{"compound": "Br₃Ca₃P", "space_group": "Pm3̄m, No. 221", "method": "HSE06 hybrid DFT", "electron band mass [mₑ]": 0.41}
{"compound": "B₂CaO₄", "space_group": "Cccm, No. 66", "method": "r2SCAN+rVV10", "electron band mass [mₑ]": 1.17}
{"compound": "CaZn2WO6", "space_group": "R3", "method": "r2SCAN meta-GGA", "remark": "doubtful", "electron band mass [mₑ]": 1.63}
{"compound": "Ca₂GeO₆Si", "space_group": "Fm3̄m, No. 225", "method": "TM", "electron band mass [mₑ]": 0.30}
{"compound": "Na2SnGeI6", "space_group": "R3", "method": "DFT-LDA", "remark": "doubtful", "electron band mass [mₑ]": 0.36}
{"compound": "AgAuNa₆O₂", "space_group": "P6̄m2, No. 187", "method": "LAK", "electron band mass [mₑ]": 0.71}
{"compound": "Hg₃MgS₅SeZn₂", "space_group": "Cm, No. 8", "method": "MVS", "electron band mass [mₑ]": 0.18}
{"compound": "InY2AlN4", "space_group": "I-4", "method": "r2SCAN meta-GGA", "electron band mass [mₑ]": 0.37}